Simulation summary

Task: estimate the MACE-MPA-0 (machine-learned potential) result for Li8Ag4Bi3Sb (space group P-43m) (remark: doubtful: the cell and its end members may not have kept one structure).
Answer: energy relative to the composition-weighted average of Li2AgBi and Li2AgSb in their F-43m forms 2.332 meV per atom